DFT results

Compound  Symmetry  System  Method  Remark  Result
Li2Mn(CO3)2(O2)  P-1, no. 2  -  r²SCAN+U  -  volume 10 Å^3/atom
yttrium manganese boride YMn3B2  P6/mmm, no. 191  -  r2SCAN meta-GGA  -  shear modulus 112 GPa; modulus of elasticity 260 GPa
manganese indium gallium oxide MnIn2GaO6  P-6m2, no. 187  -  r²SCAN+U  -  bulk elastic modulus 193 GPa
gallium tin vanadium oxide Ga2SnVO4  C2/m, no. 12  -  r²SCAN+U+rVV10  -  total magnetic moment per atom 0.0 μB per atom
WSbO5  P-1  -  r²SCAN+rVV10  -  ΔE_f -1.8 eV atom⁻¹
iron gallium telluride Fe2Ga2Te5  C2, no. 5  -  r²SCAN+rVV10  -  ΔE_f -0.2 eV atom⁻¹
barium nickel arsenide Ba2NiAs2  Cmcm, no. 63  (150)-oriented surface, no spin  r2SCAN meta-GGA  perhaps lowered by a distortion  specific surface energy 0.4 J m-2
Sr2TeO5  I4/mcm, no. 140  -  r2SCAN meta-GGA  -  ΔE_f -2.2 eV atom⁻¹
FeGa3  P2/c  -  r2SCAN meta-GGA  -  site magnetic moment (max.) 2.30 μ_B; saturation magnetisation μ_0M_s 0.00 T; abs(P(E_F)) 0.00 %; energy gain of the FM state over the most stable alternative spin configuration -51 meV per magnetic atom
ruthenium arsenide RuAs  Pnma, no. 62  -  r²SCAN+rVV10  -  site magnetic moment (max.) 0.32 μ_B; saturation magnetisation μ_0M_s 0.00 T; abs(P(E_F)) 0.00 %; energy gain of the FM state over the most stable alternative spin configuration -13.1 meV per magnetic atom
intermetallic Mn4CoIr3  P63/mmc, no. 194  -  r2SCAN meta-GGA  -  volume 14 Å^3/atom
SiS3  P-1, no. 2  -  r²SCAN+rVV10  -  ΔE_f -0.6 eV atom⁻¹
barium yttrium sulfide Ba2Y2S5  P21/m, no. 11  -  HSE06 hybrid DFT  -  calculated minimum direct energy gap 2.18 eV; calculated density 4.15 g/cm³
lutetium oxide Lu4O5  I212121, no. 24  -  r2SCAN meta-GGA  -  total magnetic moment per atom 0.0 μB per atom
tetragonal spinel CuRh2O4  -  -  r²SCANh  -  calculated band gap E_g 0.9 eV
intermetallic Fe2ZnGa4  I4/mmm, no. 139  -  r2SCAN meta-GGA  -  calculated density 7.33 g/cm³; decomposition energy ΔE_d (compound minus competing phases) 138 meV atom⁻¹; cohesive energy E_c 3.11 eV atom⁻¹; total density of states (TDOS) at E_F 0.38 per eV per atom